Compound; Space group; Case; Functional; Remark; Total magnetic moment per cell [Bohr magnetons]; Maximum spin magnetic moment on a single atom [Bohr magnetons]
Sc2Se2Te; Immm, orthorhombic; point defect Bi_Te, substitution level 1/9; DFT (PBEsol); doubtful: the moment doesn't fit the electron count, so bands are partly filled on this k-mesh; 0.750; 0.239
Ba3Mn2WO9; P-3m1; neutral O vacancy (next to 1 Mn and 1 W), 30-atom cell; r²SCAN+rVV10; doubtful: the moment doesn't fit the electron count, so bands are partly filled on this k-mesh; 16.24; 3.724
cinnabar-type CdTe; P3121; V substituting for Cd, 1 in 12; r2SCAN meta-GGA; -; 3; 2.760
RhClI2; -; point defect Se_I in a sheet, substitution level 1/16; DFT (PBEsol); -; 1; 0.355